Q: What does r2SCAN meta-GGA give for post-aragonite SrCO3 (Pmmn)?
A: The E_f is -2.40 eV atom⁻¹.
Experiment gives SrCO3 (Pnma) a formation enthalpy of -1220.1 kJ/mol (298 K).

Q: What does DFT (PBEsol) give for SrCa2Sb2 (P-3m1)?
A: The E_f is -1.04 eV atom⁻¹.